DFT results

Task: estimate the PBEsol result for Li₄PCl [R3̄m] (-4.5% biaxial strain in the (0001) plane, other dimensions held).
Answer: E(ε) − E(0) 21.71 meV/atom and mean in-plane stress σ_∥ (positive = tensile) -4.506 GPa

Task: estimate the PET-OMat-S+D3(BJ) (machine-learned potential) result for PtHfS₄ [P2/m] (+0.8% biaxial strain in the (100) plane).
Answer: E(ε) − E(0) 1.264 meV/atom and mean in-plane stress σ_∥ (positive = tensile) 1.187 GPa

Task: estimate the PET-OMat-S (machine-learned potential) result for α-Fe (+3% biaxial strain in the (001) plane, other dimensions held).
Answer: E(ε) − E(0) 18.34 meV/atom and mean in-plane stress σ_∥ (positive = tensile) 8.476 GPa

Q: What does MACE-MPA-0 (machine-learned potential) give for Ga₃Sc₂AlN₆ [P3m1] (+1% uniaxial strain along [0001])?
A: The E(ε) − E(0) is 1.268 meV/atom and the stress along the uniaxial loading direction (positive for tension) is 4.032 GPa.

Q: What does PET-MAD-S 1.6+D3(BJ) (machine-learned potential) give for Ta₂Sc₅LuO₁₄ [C2] (+3.6% biaxial strain in the (001) plane)?
A: The E(ε) − E(0) is 24.31 meV/atom and the mean in-plane stress σ_∥ (positive = tensile) is 8.933 GPa.

Task: estimate the PET-MAD-S 1.6 (machine-learned potential) result for Zn₂Mg₂SeTe₃ [Pmm2] (+1.8% shear strain between [001] and [010]).
Answer: E(ε) − E(0) 0.795 meV/atom and shearing stress 0.464 GPa

Q: What does PBEsol give for WPO₅ [Pnma] (+2% uniaxial strain along [010], other dimensions held)?
A: The E(ε) − E(0) is 3.752 meV/atom and the stress along the uniaxial loading direction (positive for tension) is 4.719 GPa.

Task: estimate the SevenNet-l3i5+D3(BJ) (machine-learned potential) result for ZB InAs (-3% biaxial strain in the (001) plane, other dimensions held).
Answer: E(ε) − E(0) 20.37 meV/atom and mean in-plane stress σ_∥ (positive = tensile) -4.061 GPa